compound; space group; method; remark; ΔEf [eV atom⁻¹]
SrPt4Ag; No. 216; HSE06; -; -0.55
TiGeSi; F222; r²SCAN; -; -0.44
ordered MgS0.25Se0.5Te0.25; No. 115; r²SCAN; -; -1.39
ordered CdS0.5Se0.25Te0.25; No. 12; PBEsol; -; -0.44
Sr2AuBiO6; No. 12; LDA; -; -1.99
Ru2AgCu3; No. 38; AM05; doubtful: it includes the strain energy of another functional's geometry; 0.48
ordered SrZn0.5Cd1.5AlSi; No. 5; r2SCAN+D3(BJ); -; -0.30
TiPt5P; No. 123; optB88-vdW; -; -0.65